Simulation summary

crystal, case, theory, remark, result
gaseous FeF2⁻, "quartet, anion of: iron difluoride", ωB97X-D3(BJ), -, Hirshfeld charge of the iron atom -0.15 e; Hirshfeld partial charge on each fluorine atom -0.42 e; Fe Hirshfeld spin population 2.88; Hirshfeld Nα − Nβ for each F atom 0.06
gaseous FeOF, name: fluorooxoiron, ωB97X-D3(BJ), a ground state's spin is unsure, Hirshfeld charge of the iron atom 0.74 e; Hirshfeld charge of the oxygen atom -0.39 e; Hirshfeld charge of the fluorine atom -0.35 e; Fe Hirshfeld spin population 4.10; O Hirshfeld spin population 0.81; F Hirshfeld spin population 0.10
gaseous FeCl(CO)4, name: tetracarbonylchloroiron, ωB97X-D3(BJ), -, Hirshfeld charge of the iron atom 0.01 e; Hirshfeld charge of the chlorine atom -0.26 e; algebraically smallest Hirshfeld charge of an individual carbon monoxide ligand 0.03 e; maximum Hirshfeld partial charge among the CO ligands 0.09 e; Fe Hirshfeld spin population 0.90; Cl Hirshfeld spin population 0.06
gaseous Fe(C2H4)(CO)3⁻, "doublet, anion of: tricarbonyl(ethylene)iron", ωB97X-D3(BJ), -, Hirshfeld charge of the iron atom -0.09 e; ethylene ligand charge (Hirshfeld) -0.30 e; algebraically smallest Hirshfeld charge of an individual carbon monoxide ligand -0.22 e; maximum Hirshfeld partial charge among the CO ligands -0.18 e; Fe Hirshfeld spin population 1.00; Hirshfeld spin population on the ethylene ligand -0.01
gaseous Fe(CO)3(OH2)⁻, "doublet, in loosely held pieces, anion of: aquatricarbonyliron", ωB97X-D3(BJ), a ground state's spin is unsure, Hirshfeld charge of the iron atom -0.14 e; Fe Hirshfeld spin population 1.29
gaseous FeCpH(CO)⁺, "quartet, rearranged, cation of: carbonyl(cyclopentadienyl)hydridoiron", ωB97X-D3(BJ), -, Hirshfeld charge of the iron atom 0.35 e; Fe Hirshfeld spin population 2.94
gaseous FeOCl2⁺, "sextet, rearranged, cation of: dichlorooxoiron", ωB97X-D3(BJ), -, Hirshfeld charge of the iron atom 0.82 e; Hirshfeld charge of the oxygen atom -0.14 e; minimum Hirshfeld atomic charge q(Cl) 0.02 e; most positive Hirshfeld charge on a single Cl atom 0.30 e; Fe Hirshfeld spin population 4.04; O Hirshfeld spin population 0.37
gaseous FeF(CO)⁺, "quintet, cation of: carbonylfluoroiron", ωB97X-D3(BJ), -, Hirshfeld charge of the iron atom 0.87 e; Hirshfeld charge of the fluorine atom -0.21 e; Hirshfeld partial charge on the carbonyl (CO) ligand 0.34 e; Fe Hirshfeld spin population 3.72; F Hirshfeld spin population 0.23; Hirshfeld ρs(CO ligand) 0.05